Calculated properties

| Formula | Symmetry | Case | Functional | Remark | Result |
|---|---|---|---|---|---|
| NF3 adsorbed on bare Al(111) | - | coverage 0.91 per nm², intact | r2SCAN+rVV10 | this method missed its lab check; at best metastable, as a reacted form is lower in r2SCAN+rVV10 | adsorption energy (negative if bound) -0.15 eV |
| cubic BAs | - | Nb at the B position, Δμ_i = 0 for all elements, relative to the elemental phases | DFT-HSE06 | a hybrid suits this metal reservoir poorly; not checked against measurements | formation energy with Fermi level at valence band top (charge -2) 7.54 eV |
| Ru(10-10) with 9.8×10¹⁴ cm⁻² O adsorbed on the terrace | - | etch step *RuO + *O → RuO2(g) (the Ru is an adatom, and takes O from the terrace), 0.92 nm² supercell | RPBE//r2SCAN+rVV10 | not checked against measurements; a structure isn't fully relaxed; its electronic state is in doubt; r2SCAN+rVV10's magnetism here may be an artefact; the open-shell product is less sure | desorption energy of the gaseous product 1.08 eV; desorption energy of the gaseous product (from its lowest adsorbed form found) 2.47 eV |
| InP | F-43m | ordered alloy with Sb on 1 of 8 P sites, neutral In8P7Sb cell of symmetry F-43m, in shear on (111) along [11-2], other stresses relaxed | DFT-r2SCAN | - | strain energy (at 35% shear strain) 166.6 meV/atom |
| amorphous oxide of Ga and Zn in the atomic ratio 1:5 | - | Zn atom (bonded to 4 O; 3.31 Å from the defect) at interstitial H (charge -1; as H on metal; nearest metals Zn at 1.6 Å, Ga at 2.6 Å, Zn at 2.7 Å, Zn at 3.0 Å and Ga at 3.0 Å) | DFT-r2SCAN | such values missed their lab check; a learned potential made the glass; usually not the lowest form at this charge; includes a lasting rearrangement of the glass | quadrupole coupling C_Q of ⁶⁷Zn 16.0 MHz; field-gradient asymmetry η 0.24 |
| O_As near the Al2O3/As-terminated In0.5Ga0.5As(001) interface | - | interface 1 (Al2O3 on the upper As-terminated (001) face of In0.5Ga0.5As), 7.3 Å into In0.5Ga0.5As, bonded to 2 Ga + 2 In | TASK | one site in one model; the same calculation in HSE06 missed its lab check | effective correlation energy U (charge 0) -0.65 eV |
| (010)-oriented monoclinic HfO2 between two (001)-oriented TiN electrodes with O added at an areal density of 7.5 nm⁻² | - | O vacancy (4.1 Å into the monoclinic HfO2(010) from the electrode's outer plane; nearest its centre are O at 0.2 Å, Hf at 2.0 Å and Hf at 2.0 Å) in a stack | PBEsol on r2SCAN geometries | atoms' shifts narrowly missed their lab check; one small model of the interface; includes a wider rearrangement of the stack; atoms move off their sites; the defect has rebonded away from its first site; a lower structure may be missing | initial-state O 1s binding-energy shift caused by the defect (one atom 2.6 Å from the defect's centre) 0.08 eV; initial-state O 1s binding-energy shift caused by the defect (one atom 2.8 Å from the defect's centre) -0.05 eV; initial-state O 1s binding-energy shift caused by the defect (one atom 2.9 Å from the defect's centre) -0.04 eV; initial-state O 1s binding-energy shift caused by the defect (one atom 3.0 Å from the defect's centre, the lower in value of 2 sorts there) -0.05 eV; initial-state O 1s binding-energy shift caused by the defect (one atom 3.0 Å from the defect's centre, the higher in value of 2 sorts there) 0.15 eV; initial-state O 1s binding-energy shift caused by the defect (one atom 3.3 Å from the defect's centre) -0.02 eV |
| baddeleyite-type HfO2 | - | Os at the Hf position, charge -3, spin 1/2, about C1 symmetry, nucleus: O with 3 Hf at 2.05 to 2.14 Å, 3.21 Å from the atom with the most spin | PBEsol on HSE06 geometries | this charge is never the stable one | isotropic ¹⁷O hyperfine coupling a -1.30 MHz; axial ¹⁷O hyperfine coupling b (A∥ = a + 2b) -0.95 MHz; quadrupole coupling eQVzz/h of ¹⁷O 0.76 MHz; net spin on the atom (in its Voronoi cell) 0.006 electrons |
| reaction AlH3(N(CH3)3)* → AlH3* + N(CH3)3* on Al-terminated RuAl(100) precovered with 2.5 Me-amd per nm² | - | 1.61 nm² cell, Me-amd: N,N'-dimethylacetamidinate | r2SCAN+rVV10//rev-vdW-DF2 | the same calculation in rev-vdW-DF2 missed its lab check on clean surfaces' barriers; only an estimate, as no saddle converged; the clean surface's cell may differ in width | energy of the transition state less that on the clean surface, both relative to the gas 0.31 eV |
| V_N–H complex near the Si3N4/polar GaN interface | - | distance from interface 1 1.4 Å, within GaN, (0001) Ga-face in contact with Si3N4 | TASK | one site in one model; one charge is only metastable; the passivant doesn't stay bonded at the defect; its depth differs with its charge; the same calculation in HSE06 missed its lab check | transition level above valence band of GaN (+3/+2) -0.54 eV |
| Sn(N(CH3)2)4(g) + CH3(g) → Sn(CH3NCH2)(N(CH3)2)3(g) + CH4(g) | - | - | ωB97M-V//ωB97X-D3(BJ) | this method missed its lab check on activation energies | activation enthalpy at 298 K (from separated reactants, doublet path) 30.1 kJ/mol |
| bare β-Si3N4(0001) | - | C atom (in C6H18N3Si; bonded to 2 H and N, and to Si of the surface) of reacted SiH(NMe2)3 (split into C6H18N3Si (on N and Si) and H (on N)), coverage 0.67 per nm² | PBEsol ΔSCF on r2SCAN+rVV10 geometries | not checked against measurements; the surface is metastable, as it has a lower form; other products may be lower | core-level C 1s binding-energy shift (relative to C bonded to 3 H and N in gaseous SiH(NMe2)3) -0.72 eV |
| single Ta atom adsorbed on Pd(100) | - | - | r2SCAN+rVV10 | this method missed its lab check on barriers; the adatom is metastable, as it's lower once it enters or rearranges the surface; the program warned about an electronic state; the slab's magnetism may be an artefact | hopping diffusion barrier in the easiest direction 2.033 eV |
| amorphous oxide of In and Ga in the atomic ratio 3:1 | - | In atom (with a share of the trapped electrons; neighbours O at 2.10, 2.15 and 2.24 Å; nearest metal In at 2.95 Å; 3.26 Å from the defect) at interstitial H (charge -1; as a hydroxyl; nearest metals Ga at 2.3 Å, In at 2.7 Å, In at 2.8 Å, In at 2.9 Å and In at 3.1 Å) | LAK on r2SCAN geometries | such values missed their lab check, which had only other elements; a learned potential made the glass; metals trap two of the electrons, and in HSE06 such forms are almost never as stable as charge +1; includes a lasting rearrangement of the glass | quadrupole coupling C_Q of ¹¹⁵In -290 MHz; field-gradient asymmetry η 0.80 |
| amorphous Al2O3 on an amorphous SiO2 substrate | - | Si atom (bonded to 3 O at 1.58 to 1.62 Å and 1 F at 1.70 Å; bonded to the added F; 0.2 Å into the amorphous Al2O3 from the interface) at an O vacancy with added 2 F (charge 0; 0.2 Å into the amorphous Al2O3 from the interface) in a stack | PBEsol ΔSCF on HSE06 geometries | atoms' shifts narrowly missed their lab check; one small model of the interface; the frozen core made Si's shifts 12% too large in test molecules | core-level Si 2p binding-energy shift (relative to the same atom without the defect) 1.24 eV; initial-state part of the Si 2p shift (relative to the same atom without the defect) 1.19 eV; final-state (screening) part of the Si 2p shift (relative to the same atom without the defect) 0.05 eV |
| nitrogen incorporated in place of oxygen in an amorphous In-Zn-O network (In-to-Zn ratio of 1 to 2) | - | O site, defect-free cell: d(O–Zn) = 2.00, 2.09 Å, d(O–In) = 2.08, 2.09 Å | HISS | a learned potential made the glass; not checked against measurements, and a related check on crystals missed; a single hole may be bound too weakly; one site in one model; may include the glass's own relaxation; includes a lasting rearrangement of the glass | transition level below conduction band (+1/0) 0.16 eV; transition level above valence band (+1/0) 2.83 eV |
| gaseous Al(EtCp) | - | name: (ethylcyclopentadienyl)aluminium | binary-encounter-Bethe (BEB) theory on G0W0 levels//ωB97X-D3(BJ) | this method missed its lab check | peak total electron-impact ionization cross section 21.4 Å² |
| HfS2 | P-3m1 | 1T polytype, in tension along [2-1-10], other stresses relaxed | optB88-vdW | - | true tensile stress (at 1% tensile strain) 1.30 GPa; true tensile stress (at 2.5% tensile strain) 3.14 GPa; true tensile stress (at 5% tensile strain) 5.87 GPa; true tensile stress (at 7.5% tensile strain) 8.33 GPa; true tensile stress (at 10% tensile strain) 10.5 GPa; true tensile stress (at 12.5% tensile strain) 12.4 GPa |
| hydroxylated wurtzite ZnO(0001), with 5.6 bridging OH per nm² | - | surface Zn atom (bonded to 4 O; 1.1 Å below the adsorbate-free surface's top heavy atom) beside the adsorbed product of the step OH* + tBuOH → OtBu* + H2O, coverage 0.92 per nm² | PBEsol ΔSCF on r2SCAN+rVV10 geometries | the slab has an unscreened polarization field; the slab's own field lowers the top's lines by roughly 0.2 eV against the substrate's; the product may have lower forms | core-level Zn 2p3/2 binding-energy shift (relative to the substrate's own line) 0.36 eV |
| NH2-functionalized (101) face of α-cristobalite SiO2 (4.9 groups/nm²) | - | band of the rock of NH2 bonded to Si (mixed with the motion of the slab's own bonds; 7 modes per cell) at the reacting site before the step N-H* + HfCl4 → N-HfCl3* + HCl, 1.6 nm² surface cell | DFT-PBEsol | such values missed their lab check in r2SCAN+rVV10; one of several forms of this termination | harmonic wavenumber (intensity-weighted mean) 915 cm-1 |
| ZrB2 | P6/mmm | La dissolved, rich limits from the elemental reference phases or the onset of spontaneous vacancy formation, neglecting secondary compound phases | optB86b-vdW on r2SCAN geometries | the same calculation in r2SCAN missed its lab check; may not be converged with the cell's size; this route is in doubt | equilibrium activation energy of diffusion by Zr vacancies, from its most stable site (Zr-rich) 11.15 eV; equilibrium activation energy of diffusion by Zr vacancies, from its most stable site (B-rich) 7.99 eV |
| ZnO:Mn (P6₃mc) with [Mn] = 5.9×10²⁰ cm⁻³ (1.39% of Zn sites) | - | periodic neutral impurities, r2SCAN lattice of the undoped host, spin-orbit coupling neglected | TASK on r2SCAN geometries | not checked against measurements | share of the conduction band edge on Mn 0.5 %; spin splitting of the conduction band edge (minority minus majority) 0.034 eV |
| SiO2 on Si0.75Ge0.25(110) strained to Si | - | Si dangling bond (backed by three Si, a centre of the Pb family) with added OH near the interface, 0.8 Å into the Si0.75Ge0.25 from interface 2 | DFT-HSE06 | one site in one model; the site was built around H, so may be tight; a lower structure may be missing; not checked against measurements | passivation reaction energy (negative if exothermic) exchanging atoms with O2 molecules and H2 molecules (Fermi level at mid-gap of Si0.75Ge0.25) -3.89 eV; passivation reaction energy (negative if exothermic) from H2O, releasing 1/2 H2 (Fermi level at mid-gap of Si0.75Ge0.25) -1.28 eV |
| rutile GeO2 | - | vacancy-assisted diffusion of substitutional W on Ge sites, path: the lowest for long-range travel along one line, charge -2 | DFT-PBEsol | not checked against measurements | migration barrier 4.32 eV; migration volume (positive if pressure raises the barrier) 7.7 Å³; slope of the migration barrier with tensile biaxial strain in the (001) plane -125 meV/%; slope of the migration barrier with tensile strain under uniaxial stress along [100] -31 meV/% |